Simulation summary

compound, symmetry, case, method, remark, result
Ag10AlCd, C2/m, -0.75% biaxial strain in the (010) plane, r²SCAN, -, volume 17.2 Å³/atom
cubic Pb3WO6, Fm-3m, at 6 GPa, PET-OMAD-S (machine-learned potential), -, volume 15.0 Å³/atom
monoclinic SrPt4As6, C2/c, -, GGA-PBEsol, -, energy of formation -0.67 eV/atom
Nb2V2Pt, Cm, -, GGA-PBEsol, -, density of states within about 0.4 eV of the Fermi level 1.131 states/eV per atom; energy relative to the P2/m order -17.12 meV/atom
hexagonal Cr2N, -, -2.4% uniaxial strain along [0001], optB86b-vdW, -, density of states within about 0.2 eV of the Fermi level 1.019 states/eV per atom
trigonal BaPtBiO6, P-31m, -, SevenNet-l3i5 (machine-learned potential), -, transverse speed of sound in a polycrystal 2.117 km/s; elastic Debye temperature 275.1 K
rhombohedral SnPbSi4CGe5, R3, +2.4% biaxial strain in the (0001) plane, r²SCAN, -, volume 22.3 Å³/atom
rhombohedral Ba2SrIn3Si3H3, R3, -, GGA-PBEsol, -, volume 21.8 Å³/atom
hexagonal In3CuAl3Ge2, P-62m, -, GGA-PBEsol, -, volume 19.0 Å³/atom
rhombohedral Sr2IrPt, R3m, on the lattice of Sr2IrNi, r²SCAN, -, density of states within about 0.2 eV of the Fermi level 0.974 states/eV per atom; mean Fermi velocity 3.433 10⁵ m/s
trigonal B2S3, P3121, -, LDA, without LO-TO splitting, top optical phonon 981 cm-1
cubic KBa2O6Br, Fm-3m, -, GGA-PBEsol, -, volume 14.8 Å³/atom
rhombohedral Hf2InN, R3m, -, PET-OMAD-S (machine-learned potential), -, elastic constant C44 72.01 GPa; Poisson's ratio (Hill average) 0.281; longitudinal speed of sound in a polycrystal 4.381 km/s; transverse speed of sound in a polycrystal 2.419 km/s; elastic Debye temperature 315.5 K
Hf3ZrN4, Pm-3m, -, GGA-PBEsol, -, energy of formation -1.98 eV/atom
monoclinic Rb3SiTe3, C2/m, -, GGA-PBEsol, -, energy of formation -0.80 eV/atom
tetragonal CuZnHgBSe4, I-4, -0.5% uniaxial strain along [100], r²SCAN, -, volume 20.9 Å³/atom
tetragonal Na2LiAsSe4, I-4, -, r²SCAN, -, energy of formation -0.84 eV/atom
rhombohedral Na2PdBr6, R-3, -, rev-vdW-DF2, -, mean electron mass 1.67 m_e
tetragonal Ta5Cr4, I4/mmm, -, GGA-PBEsol, -, density of states within about 0.2 eV of the Fermi level 0.856 states/eV per atom
hexagonal Cu6CoNi, P-6m2, -, PET-OMat-S (machine-learned potential), -, elastic constant C44 44.59 GPa; Poisson's ratio (Hill average) 0.335; longitudinal speed of sound in a polycrystal 5.095 km/s; transverse speed of sound in a polycrystal 2.539 km/s; elastic Debye temperature 375.5 K
TaCu, R-3m, -, r²SCAN, without LO-TO splitting, top optical phonon 207 cm-1
trigonal SiSe2, P-3m1, -, LDA (VWN), -, mean electron mass 0.31 m_e
tetragonal TaPdNi2, P4/mmm, on the lattice of TaFeNi2, WC, -, net moment 0.00 μB/atom
monoclinic ordered Hf0.25Zr0.75Si2, Pm, -, GGA-PBEsol, -, theoretical band gap 0.00 eV